hydroxyl-covered wurtzite-type ZnO(0001) bearing 5.6 bridge-bonded OH groups per square nanometer, surface Zn atom (bonded to 4 O; 1.2 Å below the adsorbate-free surface's top heavy atom; one of 2 alike) beside intact adsorbed ClF3, 0.92 nm⁻² coverage | PBEsol ΔSCF on r2SCAN+rVV10 geometries (remark: its lab check passed, but had no case like this; the slab has an unscreened polarization field; partly dissociated, with a bond stretched by over 18%; the slab's own field lowers the top's lines by roughly 0.2 eV against the substrate's; its calibration, in a metal, may not carry over; at best metastable, as a reacted form is lower; a bond of the surface opens) | Zn 2p3/2 core-level binding energy (CLBE, from the surface's pre-adsorption vacuum level, aligned to one measured peak) 1024.62 eV